AlBP2 [P-4m2] (-1% uniaxial strain along [110]) was studied in PBEsol on HSE06 bands with spin–orbit coupling, where its directionally averaged electron mobility at room temperature equals 570.0 cm²/(V s), its electron mobility μ$_e$ at room temperature averaged over directions normal to the stress axis equals 678.3 cm²/(V s), its direction-averaged hole drift mobility at room temperature equals 583.2 cm²/(V s) and its μ$_p$ (∥ stress, 300 K) equals 585.9 cm²/(V s).
HfAuCl6 [P-1] was studied in rVV10, where its ΔH$_f$ equals -1.35 eV atom⁻¹.